According to PBEsol ΔSCF on r2SCAN+rVV10 geometries, a C atom (in C3H6O2; bonded to 3 H and C) of reacted EtCOOH (turned into C4H9O2 (with CH3 from the slab, on Si)) on amorphous SiO2 with 2.1 OSiMe3 and 2.1 OH per nm² (coverage 0.69 per nm²) (remark: not checked against measurements; one small patch, and a learned potential made the glass; the surface is metastable, as it has a lower form; other products may be lower) has a core-level C 1s binding-energy shift relative to C bonded to 3 H and C in gaseous EtCOOH of -1.26 eV.
According to PBEsol, BeO (wurtzite), Zn content 4.17% of cation sites (stress-free, single Be46Zn2O48 special quasirandom structure, collective polarization reversal through the hexagonal-BN-like intermediate) has a Psp (half the switching charge along c) of 121.8 μC/cm².
According to TASK, near-interface C_O plus H in an a-Al2O3/a-InGaZnO4 stack (a-InGaZnO4 side of interface 2, d = 0.1 Å) (remark: one site in one model; a metastable level in HSE06; the glass itself may hold the carrier; the passivant doesn't stay bonded at the defect; includes a wider rearrangement of the stack; an unsure charge correction; the same calculation in HSE06 missed its lab check) has a (+7/+5) charge transition level above the VBM of amorphous InGaZnO4 of 1.72 eV.
According to DD-PBE0 on HSE06 geometries, a Sr–H defect pair (Sr(Hf)–H(i)) in monoclinic HfO2 (#14) (charge 0, spin 1/2, about C1 symmetry, nucleus: Hf with 7 O at 1.97 to 2.32 Å, 2.1 Å from the atom with the most spin) (remark: this charge is never the stable one; the isotropic part lacks core polarization) has a Hf-177 isotropic HFCC of -22.4 MHz and an axial part (A∥ − A_iso)/2 of the ¹⁷⁷Hf hyperfine tensor of -1.05 MHz.
At the r2SCAN+rVV10 level, the band of the bend of OH bonded to Mo and Zn (mixed with the Mo-O stretch of OH bonded to Mo and Zn; the lower in wavenumber of 2 such; one mode per cell) at the reacting site after the step O-H* + MoO2Cl2 → O-MoO2Cl* + HCl on hydroxylated wurtzite ZnO(0001), with 5.6 bridging OH per nm² (1.1 nm² cell) (remark: such values missed their lab check in r2SCAN+rVV10; the slab has an unscreened polarization field; the product may have lower forms) shows a harmonic vibrational frequency of 516 cm⁻¹.
At the HSE06 on r2SCAN geometries level, an O atom (bonded to 3 Ga; 3.18 Å from the defect) at interstitial H (charge -1; as H on metal; nearest metals Ga at 1.6 Å, Ga at 2.5 Å, Ga at 3.0 Å, Ga at 3.2 Å and Ga at 3.3 Å) in am-Ga2O3 (remark: such values missed their lab check; a learned potential made the glass; usually not the lowest form at this charge; includes a lasting rearrangement of the glass; the sign means little, as η is near 1) shows a C_Q(¹⁷O) of 5.27 MHz.
According to r2SCAN-D4//ωB97X-D3(BJ), the gas-phase dissociative electron attachment e⁻ + NiH(iPr-amd) → Ni(iPr-amd) + H⁻ (iPr-amd: N,N'-diisopropylacetamidinato) (remark: not checked against measurements) has a 0 K thermochemical limit for the reaction of 2.14 eV.
According to r2SCAN, one impact of a neutral 25 eV Kr atom on dimerized Si0.5Ge0.5(100) (2×1) with one Cl adsorbed on every dimer atom (normal incidence, aimed 0.1 Å from the highest Si atom, on a line passing 0.64 Å from an Cl 1.9 Å above the top and 0.10 Å from an Si at the top, slab at 0 K, at the moment of greatest force on the projectile) (remark: not checked against measurements; one trajectory, not a mean) has a PE vs. resting slab + distant projectile of 8.33 eV.
According to r2SCAN+rVV10, the reaction Al-N-H* + SiH2I2 → Al-N-SiH2I* + HI (next cycle's ligand exchange; following N-H* + AlMe3 → N-AlMe2* + CH4 and then N-AlMe2* + NH3 → N-AlMe(NH2)* + CH4 and then N-AlMe(NH2)* + NH3 → N-Al(NH2)2* + CH4; the grafted Al is bonded to one N and two NH2 of the surface) on β-Si3N4(0001) with 6.0 NH2 and 6.0 NH per nm² (1.50 nm² cell) has a final-state Si–N bond length (new bond) of 1.68 Å.
At the r2SCAN+rVV10//rev-vdW-DF2 level, the reaction Rh(C2H4)* → Rh* + C2H4* on Rh(100) (remark: this method puts whole depositions too far uphill) shows a reaction energy relative to isolated adsorbed species, without coadsorbate interactions of 0.07 eV.
According to DD-r2SCAN, As on Ge's site next to a vacancy of Ge in diamond-cubic Ge (Fd-3m) (net spin 1 μB at charge 0 and 0 μB at charge -1) (remark: the spin is unsure; depends on the cell's size; such values missed their lab check) has a free-to-bound emission linewidth at 0 K (electron capture in charge state 0) of 0.07 eV and a photoluminescence linewidth at 0 K for recombination of a valence-band hole with the defect in charge state -1 of 0.04 eV.
At the LAK on r2SCAN geometries level, an O atom (neighbours Ga at 1.88 Å (which has 4 O), Ga at 1.96 Å (5 O), Ga at 2.02 Å (5 O); 2.61 Å from the defect) at an O vacancy (charge +2; the missing O was bonded to 1 In and 2 Ga; nearest metals In at 1.8 Å, Ga at 2.2 Å, Ga at 2.5 Å, In at 3.2 Å and Ga at 3.5 Å) in amorphous oxide with a metal composition of In:Ga:Zn = 1:4:1 (remark: such values missed their lab check; a learned potential made the glass; includes a lasting rearrangement of the glass) shows a C_Q(¹⁷O) of 7.10 MHz and a quadrupolar asymmetry of 0.33.